First-principles data

- low-density a-InGaZnO4 (ρ = 4.75 g/cm³), Zn atom (bonded to 4 O at 1.90 to 2.03 Å), quenched structure 2, no defects: r2SCAN (remark: such values missed their lab check; a learned potential made the glass) C_Q(⁶⁷Zn) 19.7 MHz, asymmetry ηQ of the quadrupole coupling tensor 0.71